We ran r2SCAN meta-GGA on an O atom (bonded to 1 In, 1 Ga and 1 Zn; 3.65 Å from the defect) at an O vacancy (charge 0; the missing O was bonded to 2 In and 2 Zn; nearest metals In at 1.4 Å, Zn at 1.8 Å, In at 2.4 Å, Zn at 2.8 Å and In at 3.8 Å) in amorphous-phase InGaZnO4 (remark: not checked against measurements; a learned potential made the glass; with the core hole its sign may differ) and found that its O 1s BE shift (initial state only) vs. mean O BE of the defect-free film is -0.26 eV and its defect-induced initial-state shift in the O 1s binding energy of the same atom is -0.03 eV.